DFT results

Compound & Space group & System & Theory & Remark & Result & expt. \\
\hline
W3Mo2Ru3 & Pm & at 10 GPa & r2SCAN meta-GGA & - & average DOS within approximately ±0.2 eV of the Fermi level 0.918 states/eV per atom & - \\
SrSnS$_2$ & Amm2 & - & MACE-MPA-0 (machine-learned potential) & doubtful: it includes the strain energy of another functional's geometry & enthalpy of formation -1.26 eV/atom & - \\
BaAu2SnSeO3 & P1 & - & rMS-RPBEl & doubtful: it includes the strain energy of another functional's geometry & enthalpy of formation -0.94 eV/atom & - \\
Cu$_2$ZnGa$_2$S$_5$ & Cm & +2.4% isotropic strain within the (010) plane & r2SCAN meta-GGA & - & calculated bandgap energy 0.68 eV & - \\
V$_3$Ta$_5$ & P4/mmm & - & PET-OMat-S (machine-learned potential) & - & Voigt–Reuss–Hill shear modulus 27.10 GPa; Young's modulus E in the Hill approximation 77.34 GPa; elastic constant C$_{11}$ 225.5 GPa; elastic constant C$_{12}$ 150.1 GPa; elastic constant C$_{13}$ 150.1 GPa; elastic constant C$_{33}$ 229.5 GPa & - \\
Ti$_2$SnSSe$_5$ & Cm & - & SCAN+rVV10 & - & average DOS within approximately ±0.2 eV of the Fermi level 0.172 states/eV per atom & - \\
CS2 & Cmce & +3% biaxial strain in the (010) plane & HSE06+D3 & - & calculated bandgap energy 4.34 eV & - \\
C$_2$H$_8$N$_4$O$_3$ & P2$_1$/c & at a pressure of 0.5 GPa & rVV10 & without LO-TO splitting & maximum zone-center phonon frequency (no LO-TO splitting) 3402 1/cm & - \\
Pt6CuSb & P4/mmm & P4/mmm order with 33% unlike pairs & DFT-LDA & - & average DOS within approximately ±0.4 eV of the Fermi level 0.754 states/eV per atom & - \\
CBrN & P4/nmm & - & DFT-LDA & - & enthalpy of formation 0.41 eV/atom & CBrN (Pmmn): formation enthalpy = 32.5 kcal/mol (298 K, alkaline hydrolysis calorimetry) \\
ordered SrHf$_{0.5}$Ti$_{0.5}$O$_3$ & P4/mmm & - & r2SCAN meta-GGA & - & median of the optical transition energies 7.833 eV & - \\
Cd2SnSeTe2 & Immm & - & r2SCAN meta-GGA & - & average DOS within approximately ±0.2 eV of the Fermi level 0.228 states/eV per atom & - \\
HfTi$_2$N$_3$ & C2/m & +0.5% isotropic strain within the (010) plane & PET-OMat-S (machine-learned potential) & - & volume per atom 10.5 Å3/atom & - \\
NbMoS$_4$ & R3m & - & rev-vdW-DF2 & - & volume per atom 18.3 Å3/atom & - \\
TiMoCo$_6$ & P$\bar{6}$m2 & - & MACE-MPA-0 (machine-learned potential) & - & enthalpy of formation -0.14 eV/atom & - \\
Ba$_4$Zr$_3$Te$_{10}$ & I4/mmm & - & r2SCAN+SOC & - & average DOS within approximately ±0.4 eV of the Fermi level 0.192 states/eV per atom & - \\
Ti$_5$C$_2$N$_3$ & Immm & -1.5% isotropic strain within the (001) plane & r2SCAN meta-GGA & - & maximum distance from Ti to its first-shell neighbors 2.158 Å; out-of-plane strain normal to (001) 0.826 % & - \\
CsCu2P & I41/amd & at 1 GPa & HSE06 hybrid DFT & - & CBM effective mass 0.41 m₀ & - \\
Ru3Ni2Al5 & P2/m & +0.75% biaxial strain in the (001) plane & MACE-MPA-0 (machine-learned potential) & - & total energy per atom referenced to zero strain 1.506 meV/atom; mean in-plane stress (negative in compression) 2.439 GPa & - \\
Pb4SSe3 & Cmmm & - & r2SCAN meta-GGA & - & Voigt–Reuss–Hill shear modulus 30.07 GPa; Young's modulus E in the Hill approximation 75.94 GPa; VRH Poisson's ratio 0.263; polycrystalline P-wave velocity 3.433 km s⁻¹; speed of sound (shear waves, polycrystal) 1.948 km s⁻¹ & - \\
Cr$_3$Pt & Pm$\bar{3}$m & - & GGA-PBEsol & - & calculated bandgap energy 0.00 eV & - \\
ZrFeRhGa & F-43m & - & MACE-MPA-0 (machine-learned potential) & - & bulk modulus 162 GPa & - \\
La$_3$Mg$_4$Lu & P4/mmm & +0.75% isotropic strain within the (001) plane & r2SCAN meta-GGA & - & lattice parameter along the a axis 3.914 Å; unit cell dimension c 15.71 Å; volumetric mass density 4.754 g cm⁻³; avg. NN distance r$_{NN}$ 3.366 Å; smallest first-neighbour distance of lanthanum 3.427 Å; maximum distance from La to its first-shell neighbors 4.057 Å & - \\
Mn$_2$AgAl$_3$ & P4/mmm & uniaxially strained by -4.5% along [001] & GGA-PBEsol & - & calculated bandgap energy 0.00 eV & - \\